Calculated properties

1. Sr4AuGa (#15): r2SCAN average Bader volume per Sr atom 28.5 Å^3, average Bader volume per Au atom 50.4 Å^3, average Bader volume per Ga atom 64.0 Å^3
2. Li2SrCeF8 (#82): r2SCAN average Bader volume per Li atom 3.2 Å^3, average Bader volume per Sr atom 15.8 Å^3, average Bader volume per Ce atom 14.4 Å^3, average Bader volume per F atom 15.1 Å^3